DFT results

Gd2CoPo2O6(SO4)2 (P-1, triclinic) | r2SCAN+U | mean local plus induced spin moment per Gd atom: 7 Bohr magnetons | mean local plus induced spin moment per Co atom: 3 Bohr magnetons
K2VCl6 (Immm) | r2SCAN+U+rVV10 | mean local plus induced spin moment per V atom: 1 Bohr magnetons
SrRuO4 (I41/a, tetragonal) | DFT (r2SCAN) | mean local plus induced spin moment per Ru atom: 2 Bohr magnetons
LiCrSi2O6 (C2/c, monoclinic) | r2SCAN+U | mean local plus induced spin moment per Cr atom: 3 Bohr magnetons
MgGaF6 (Fm-3m, cubic) | DFT (r2SCAN) | mean local plus induced spin moment per F atom: 0.17 Bohr magnetons
ThFe2Ge2 (I4/mmm, tetragonal) | DFT (r2SCAN) (remark: With all its spins parallel, the crystal lies 11 meV per spin above this order in r2SCAN, which is far less than in the model. So its spins don't follow the model, and none of these values can be relied on) | mean local plus induced spin moment per Fe atom: 2.46 Bohr magnetons
C4H14MnN8O6 (P-1, triclinic) | r2SCAN+rVV10 | mean local plus induced spin moment per Mn atom: 5 Bohr magnetons
La3Sc4Ga4 (Immm, orthorhombic) | DFT (r2SCAN) | mean local plus induced spin moment per Sc atom: 0.56 Bohr magnetons
Mg2CrSbO6 (P21/m, monoclinic) | r2SCAN+U | mean local plus induced spin moment per Cr atom: 3 Bohr magnetons
Sr3CoTaO7 (Aea2, orthorhombic) | DFT (r2SCAN) | mean local plus induced spin moment per Co atom: 3.66 Bohr magnetons
LiSrGdSe3 (C2/m, monoclinic) | r2SCAN+rVV10 | mean local plus induced spin moment per Gd atom: 7 Bohr magnetons
Ba2V2O5 (P4/mmm, tetragonal) | DFT (r2SCAN) | mean local plus induced spin moment per V atom: 1.77 Bohr magnetons
MnSn3Br8 (R-3m, rhombohedral) | r2SCAN+U+rVV10 | mean local plus induced spin moment per Mn atom: 5 Bohr magnetons
Ba2MnTaO6 (C2/c) | r2SCAN+U | mean local plus induced spin moment per Mn atom: 4 Bohr magnetons
SrFeF4 (C2/c, monoclinic) | r2SCAN+U | mean local plus induced spin moment per Fe atom: 4 Bohr magnetons
FrMnFeF6 (Imma) | r2SCAN+U | mean local plus induced spin moment per Mn atom: 5 Bohr magnetons | mean local plus induced spin moment per Fe atom: 5 Bohr magnetons
GdYI6 (C2, monoclinic) | r2SCAN+rVV10 | mean local plus induced spin moment per Gd atom: 7 Bohr magnetons
NiCrSbO6 (P42nm, tetragonal) | r2SCAN+U | mean local plus induced spin moment per Ni atom: 2 Bohr magnetons | mean local plus induced spin moment per Cr atom: 1 Bohr magnetons
Tl2MgMnF6 (Fm-3m) | r2SCAN+U | mean local plus induced spin moment per Mn atom: 5 Bohr magnetons
MgCoIrGa (F-43m, cubic) | DFT (r2SCAN) | mean local plus induced spin moment per Co atom: 0.97 Bohr magnetons
Bi2MgMnO6 (R3, rhombohedral) | r2SCAN+U | mean local plus induced spin moment per Mn atom: 3 Bohr magnetons
Ba2LuFeO6 (Fm-3m, cubic) | r2SCAN+U | mean local plus induced spin moment per Fe atom: 3 Bohr magnetons
NiPtO2 (R-3m, rhombohedral) | DFT (r2SCAN) | mean local plus induced spin moment per Ni atom: 1.01 Bohr magnetons
Sr3Cu2O6 (I4/mmm, tetragonal) | DFT (r2SCAN) | mean local plus induced spin moment per Cu atom: 1.4 Bohr magnetons
La2AgIn (Fm-3m, cubic) | DFT (r2SCAN) | mean local plus induced spin moment per La atom: 0.16 Bohr magnetons
Y3CoBi (P21/m, monoclinic) | DFT (r2SCAN) | mean local plus induced spin moment per Co atom: 2.24 Bohr magnetons
FeInF6 (R-3, rhombohedral) | r2SCAN+U | mean local plus induced spin moment per Fe atom: 5 Bohr magnetons
Pd2RhO4 (C2/m, monoclinic) | DFT (r2SCAN) | mean local plus induced spin moment per Rh atom: 0.93 Bohr magnetons
BaMn2FeSi2O9 (C2) | r2SCAN+U | mean local plus induced spin moment per Fe atom: 5 Bohr magnetons
BaIrSbO6 (P312, trigonal) | DFT (r2SCAN) | mean local plus induced spin moment per Ir atom: 2 Bohr magnetons
CuMoSbO6 (P42nm) | DFT (r2SCAN) | mean local plus induced spin moment per Cu atom: 0.77 Bohr magnetons | mean local plus induced spin moment per Mo atom: 0.77 Bohr magnetons
CoSc2O4 (Fd-3m, cubic) | r2SCAN+U | mean local plus induced spin moment per Co atom: 3 Bohr magnetons